First-principles data

Within PET-MAD-S 1.6+D3(BJ) (machine-learned potential), BiSbBr6 (space group C2) is found to have a bulk modulus B0 of 13 GPa.

Within r²SCAN, a nanosheet of Hf4TeS7 is found to have a CBM depth below vacuum of 5.03 eV.

Within PBE, substitutional molybdenum on the manganese site (MoMn) in manganese aluminum boride MAB phase (1-in-10 replacement) is found to have an energy of substitution of 0.51 eV.

Within HSE06, InAlGaP3 (space group P3m1) is found to have a computed bandgap energy of 2.00 eV.

Within PBE, substitutional indium on the mercury site (InHg) (next to 4 S) in Hg2Cd3S4Se (space group R3m) (12.5% In substitution) is found to have a unit cell dimension a of 4.264 Å, a length of lattice vector c of 51.99 Å, a mean dopant–neighbour distance over the 4 closest atoms of 2.545 Å and a ΔV/V (per-atom volumes) of 0.759 %.

Within PBEsol, Cu3InO2 (space group R-3m) (remark: without LO-TO splitting) is found to have a maximum zone-center phonon frequency (no LO-TO splitting) of 610 cm-1.

wurtzite zinc selenide was studied in PBEsol, where its unit cell dimension a equals 3.974 Å and its length of lattice vector c equals 6.526 Å. As measured, it has a = 4 Å (wurtzite, metastable phase).

PbMg3Ca4Ge4 (space group P-43m) was studied in PBE, where its E_f equals -0.42 eV atom⁻¹.

Within PBEsol, a neutral H interstitial in VNbO4 (space group P-421m) (24-atom cell, from the pure elements) is found to have an E_f of 0.43 eV.

Within vdW-DF-cx, a (100)-oriented surface of ScYN2 (space group P4/nmm) (10.1 Å thick film) (remark: doubtful: it includes the strain energy of another functional's geometry) is found to have a surface energy σ of 2.48 J/m^2.

A nanosheet of Ga2AlIn3S3Se3 (space group Cm) (1 layer thick) was studied in PBEsol+D3 (remark: doubtful: it includes the strain energy of another functional's geometry), where its E_f equals -0.55 eV atom⁻¹.

SbPbAsO6 (space group P312) was studied in HSE06@PBE, where its computed direct band gap equals 3.827 eV.

Substitutional ruthenium on the iron site (RuFe) in CsCl-type FeTi (1-in-16 replacement) was studied in SevenNet-0 (machine-learned potential), where its energy of substitution equals -0.25 eV.

A sheet of HfSnS2Se2 (space group C2/m) (1 layer) was studied in MACE-MPA-0 (machine-learned potential) (remark: doubtful: it includes the strain energy of another functional's geometry), where its E_f equals -0.85 eV atom⁻¹.

Within PBE, the (010) surface of Ba2AlAs (space group Amm2) (12.7 Å film) is found to have an electron work function of 2.84 eV.

CdZnMg5Se7 (space group Imm2) was studied in PET-OMat-S (machine-learned potential), where its highest Γ-point phonon frequency of the simulation cell equals 276.3 cm-1 and its Mg5Zn2Se7–Mg5Cd2Se7 mixing energy (Immm endmembers as reference) equals -0.314 meV per atom.

Within HSE06@PBE, Pb2SeSO6 (space group Pm) is found to have a computed bandgap energy of 4.10 eV.

Within LDA, a (10-10)-oriented surface of TaGeC2 (space group P6_3mc) (11.3 Å thick film) is found to have an electronic density of states near the Fermi level (within about 0.2 eV) of 0.310 states/eV per atom.

Within LDA, HZO (space group Pc) is found to have a volume of 10.8 Å³/atom.

N substituting for O in α-cristobalite GeO2 (space group P41212) (1 in 16) was studied in r²SCAN, where its net spin magnetisation per cell equals 1 Bohr magnetons and its highest spin moment of any atom equals 0.636 Bohr magnetons.

Within PET-OMat-S+D3(BJ) (machine-learned potential), LaCaNaI6 (space group P312) is found to have a bulk modulus B0 of 20 GPa.

Within LDA, calcium diazenide (space group I4/mmm) (remark: doubtful: it includes the strain energy of another functional's geometry) is found to have an E_f of -0.90 eV atom⁻¹.

La substituting for Mg (site 2 of 2) in Mg2CdZn3O6 (space group Cm) (1 in 6) was studied in r²SCAN, where its energy of substitution equals -0.16 eV.

Substitutional bismuth on the selenium site (BiSe) in GaInSeTe (space group P-6m2) (25% Bi substitution) was studied in PBE+D3(BJ) (remark: doubtful), where its net spin magnetisation per cell equals 0.184 Bohr magnetons and its highest spin moment of any atom equals 0.056 Bohr magnetons.